{"compound": "NbPtSe2Te2", "space_group": "P2/m, No. 10", "method": "PBE+D3(BJ)", "average DOS within approximately ±0.2 eV of the Fermi level [states/eV per atom]": 0.726}
{"compound": "CNb2Si", "space_group": "R-3m, No. 166", "method": "PET-MAD-S 1.6 (machine-learned potential)", "second-order elastic constant C44 [GPa]": 100.7, "ν_H": 0.315, "speed of sound (longitudinal, polycrystalline) [km s⁻¹]": 6.795, "transverse wave speed c_T in a polycrystalline solid [km s⁻¹]": 3.532, "Debye temperature derived from elastic moduli [K]": 487.6}
{"compound": "CrGeTe3", "system": "two-dimensional crystal, biaxial strain ε_∥ = +1.2%", "method": "PBE", "highest spin moment of any atom [μB]": 3.073, "E_strain [meV atom⁻¹]": 2.430, "average in-plane stress (tensile positive) [N/m]": 0.814}
{"compound": "NbO6Sr2Ti", "space_group": "P4/mmm, No. 123", "method": "MACE-MPA-0 (machine-learned potential)", "V/N [Å^3/atom]": 13.0}
{"compound": "MoN2W", "space_group": "Pmm2, No. 25", "system": "under uniaxial strain of -1.5% in the [100] direction", "method": "r2SCAN", "longest Mo–neighbour distance in the first coordination sphere [Å]": 2.241, "average strain perpendicular to the loading direction [%]": 0.357}
{"compound": "Ca3Ce3Sn2", "space_group": "Pmmm", "method": "PBEsol", "computed energy band gap [eV]": 0.00}
{"compound": "Ge7Si2Sn", "space_group": "R3m, No. 160", "method": "PET-OMat-S (machine-learned potential)", "E_form [eV per atom]": 0.05}
{"compound": "SiSn", "space_group": "R-3m, No. 166", "method": "PBEsol", "bulk modulus B_0 [GPa]": 53}
{"compound": "TaP (tantalum phosphide)", "space_group": "P63/mmc, No. 194", "system": "5 GPa", "method": "PBE", "V/N [Å^3/atom]": 15.5}
{"compound": "AlAs2Ga3P2", "space_group": "Pm, No. 6", "system": "(001)-plane biaxial strain: -0.8%", "method": "GFN1-xTB (tight binding)", "V/N [Å^3/atom]": 22.5}
{"compound": "C4Nb3W", "space_group": "Pm-3m, No. 221", "method": "MACE-MPA-0 (machine-learned potential)", "E_form [eV per atom]": -0.36}
{"compound": "anatase titanium dioxide", "system": "+3% (001) biaxial strain, out-of-plane dimension fixed", "method": "PBE", "E_strain [meV atom⁻¹]": 27.75, "average in-plane stress (σ_xx + σ_yy)/2 (tensile > 0) [GPa]": 11.67}
{"compound": "MnCoPtNi", "space_group": "Pmm2", "system": "+0.5% biaxial strain in the (100) plane", "method": "SevenNet-0 (machine-learned potential)", "V/N [Å^3/atom]": 12.3}
{"compound": "Ba4BiSb", "space_group": "I4mm, No. 107", "system": "(001)-plane biaxial strain: -1.6%", "method": "PBE", "lattice constant a [Å]": 5.246, "c-axis lattice parameter [Å]": 19.32, "density ρ [g cm⁻³]": 5.498, "average nearest-neighbor distance [Å]": 3.613, "minimum distance from Sb to its nearest neighbors [Å]": 3.583, "longest Sb–neighbour distance in the first coordination sphere [Å]": 3.813}
{"compound": "IrNiGeSi", "space_group": "Pmc21", "system": "-0.5% uniaxial strain along [010]", "method": "PBEsol", "longest Ge–neighbour distance in the first coordination sphere [Å]": 2.768, "average strain perpendicular to the loading direction [%]": 0.197}
{"compound": "bismuth-I", "system": "[1-100], [0001] shear strain component = +4.5%", "method": "LDA", "average nearest-neighbor distance [Å]": 3.025, "minimum distance from Bi to its nearest neighbors [Å]": 3.025, "longest Bi–neighbour distance in the first coordination sphere [Å]": 3.578}